SG4 gives Bi replacing In (BiIn) in Zr2InN (P6_3/mmc) (1 in every 8 substituted) a density of states within about 0.4 eV of the Fermi level of 0.425 states/eV per atom.

DFT (r2SCAN) gives neutral antisite Co on the Pt sublattice (CoPt) in Co4PtNi (P6/mmm) (36-atom simulation cell) a density of states within about 0.4 eV of the Fermi level of 0.741 states/eV per atom, a spin polarisation near the Fermi level of -67.98 %, a net spin moment of the cell of 55.87 μB and a largest spin moment on one atom of 2.103 μB.

hybrid DFT (HSE06) predicts that a neutral Ge vacancy (VGe) (site 2 of 5) in SnGe11 (C222) (24-atom simulation cell) has a density of states within about 0.4 eV of the Fermi level of 0.153 states/eV per atom.

DFT-PBEsol gives Zn replacing Mg (ZnMg) (site 1 of 2) in Mg3Sc9O2 (P-3m1) (1 in every 6 substituted) a density of states within about 0.4 eV of the Fermi level of 0.961 states/eV per atom.

SG4 gives La3Ni2N3P2 (I4/mmm) a density of states within about 0.4 eV of the Fermi level of 0.315 states/eV per atom.

DFT-PBEsol gives Ti replacing Hf (TiHf) in HfRuNiZn (Pmmm) (Ti doping level: 25%) a density of states within about 0.4 eV of the Fermi level of 0.279 states/eV per atom.

SOGGA predicts that Se substituting for Te in Sn3AsTe2 (P-1) (1 in 12) has a density of states within about 0.4 eV of the Fermi level of 0.440 states/eV per atom.

r2SCAN+SOC predicts that a neutral Pd-on-Pt antisite (site 3 of 5) in WPt14Pd (P4/mmm) (32-atom cell) has a density of states within about 0.4 eV of the Fermi level of 1.098 states/eV per atom.

r2SCAN+rVV10 gives Ag substituting for Ta in Ta2Si (I4/mcm) (1 in 16) a density of states within about 0.4 eV of the Fermi level of 0.510 states/eV per atom.

HSE06+D3(BJ) predicts that Bi substituting for Se (site 7 of 10) in ZrSnPt3Se10 (P3m1) (1 in 30) has a density of states within about 0.4 eV of the Fermi level of 0.129 states/eV per atom.

DFT (LDA) predicts that S replacing Br (SBr) (next to 3 Mn) in MnFeBr4 (R-3m) (1 in every 16 substituted) has a density of states within about 0.4 eV of the Fermi level of 0.697 states/eV per atom, a spin polarisation near the Fermi level of -53.97 %, a net spin moment of the cell of 35.19 μB and a largest spin moment on one atom of 4.450 μB.

DFT-PBEsol gives neutral antisite Ta on the Co sublattice (TaCo) in TaCo2Cu (P4/mmm) (32-atom simulation cell) a density of states within about 0.4 eV of the Fermi level of 0.509 states/eV per atom.

rSCAN gives AgSbH6 (Fm-3m) a density of states within about 0.4 eV of the Fermi level of 0.128 states/eV per atom.

DFT-PBEsol predicts that In replacing Cu (InCu) in Pt2CuAl (P4/mmm) (1 in every 8 substituted) has a density of states within about 0.4 eV of the Fermi level of 0.220 states/eV per atom.

HSE06+D3(BJ) predicts that ZrTe3 (P2_1/m) has a density of states within about 0.4 eV of the Fermi level of 0.215 states/eV per atom.

DFT (r2SCAN) gives neutral antisite Te on the S sublattice (TeS) (site 2 of 5) in ZrMo3S5Te3 (P3m1) (36-atom simulation cell) a density of states within about 0.4 eV of the Fermi level of 0.185 states/eV per atom, a spin polarisation near the Fermi level of 29.82 % and a largest spin moment on one atom of 0.329 μB.

r2SCAN+SOC predicts that Ti6In2N (P4/mmm) has a density of states within about 0.4 eV of the Fermi level of 1.080 states/eV per atom.

MS-PBEl predicts that Nb6Mo5Ru (Immm) has a density of states within about 0.4 eV of the Fermi level of 0.592 states/eV per atom.

DFT (r2SCAN) predicts that Ti replacing Nb (TiNb) in Ba2FeNbO6 (P4/mmm) (1 in every 4 substituted) (remark: not the ground state) has a density of states within about 0.4 eV of the Fermi level of 0.059 states/eV per atom, a spin polarisation near the Fermi level of 37.96 %, a net spin moment of the cell of 19 μB and a largest spin moment on one atom of 3.894 μB.

DFT-PBEsol gives Sb replacing P (SbP) (next to 3 Ru and 6 Zr) in ZrRuP (P31m) (1 in every 9 substituted) (remark: doubtful: the average over energy may be far from the value at the Fermi level itself, and can even change the other way) a density of states within about 0.4 eV of the Fermi level of 0.511 states/eV per atom.

hybrid DFT (HSE06) gives Ga replacing As (GaAs) in Ni5SiAs (P4/mmm) (1 in every 4 substituted) a density of states within about 0.4 eV of the Fermi level of 0.242 states/eV per atom.

DFT (r2SCAN) predicts that NbMo5 (C2/m) has a density of states within about 0.4 eV of the Fermi level of 0.545 states/eV per atom.

r2SCAN+SOC gives TiV2WSi2 (Pm) a density of states within about 0.4 eV of the Fermi level of 0.657 states/eV per atom.

DFT (r2SCAN) predicts that a neutral Hf vacancy (VHf) in HfZr2TiN4 (C2/m) (32-atom simulation cell) has a density of states within about 0.4 eV of the Fermi level of 0.276 states/eV per atom.